Simulation summary

Compound  Space group  Method  Result
Cr₂Cs₆O₇  P2₁/c, No. 14  r²SCAN  computed dE_g/d ln V 0.07 eV; bandgap shift per unit pressure -2.1 meV per GPa; computed change in the minimum direct gap per unit volumetric strain 0.07 eV; relative increase in magnetic moments upon 1% volume expansion 0.10 %
AgInTe2  I-42d  r²SCAN  computed dE_g/d ln V -2.27 eV; bandgap shift per unit pressure 54.5 meV per GPa; computed change in the minimum direct gap per unit volumetric strain -2.27 eV
LiO₈Sb₃  P2₁/c, No. 14  r²SCAN  computed dE_g/d ln V -7.40 eV; bandgap shift per unit pressure 49.0 meV per GPa; computed change in the minimum direct gap per unit volumetric strain -7.40 eV
F₃Mg₃N  Pm-3m, No. 221  r²SCAN  computed dE_g/d ln V -6.57 eV; bandgap shift per unit pressure 55.0 meV per GPa; computed change in the minimum direct gap per unit volumetric strain -6.57 eV
NbNi₂ScSn₂  I-42d, No. 122  r²SCAN  computed dE_g/d ln V -0.53 eV; bandgap shift per unit pressure 4.1 meV per GPa; computed change in the minimum direct gap per unit volumetric strain -0.53 eV